Computed values

formula & system & theory & remark & base-10 logarithm of the per-site net rate in s⁻¹ at 150 °C, assuming no competing reactions & base-10 logarithm of the per-site net rate in s⁻¹ at 250 °C, assuming no competing reactions & base-10 logarithm of the per-site net rate in s⁻¹ at 350 °C, assuming no competing reactions \\
\hline
amorphous HfO₂ surface with an OH density of 6.7 nm⁻² & reaction O-H* + Hf(MeCp)2Me2 → O-Hf(MeCp)Me2* + MeCpH (Hf(MeCp)2Me2 = dimethylbis(methylcyclopentadienyl)hafnium) at a full inhibitor layer of butanethiol (bound by BuSH + OH* → C4H9S* + H2O; 3.3 per nm²), 1.19 nm² surface unit cell, gas-phase pressure of 10 Pa & transition-state theory on HSE06-D3(BJ)//r2SCAN+rVV10 & not checked against measurements; a higher saddle may lie on the way; a surface atom is drawn up, over an unknown barrier; an unconfirmed saddle; one patch of a glass that a learned potential made; the separated products may be too high; with estimated vibrations & -29.4 & -24.3 & -20.8 \\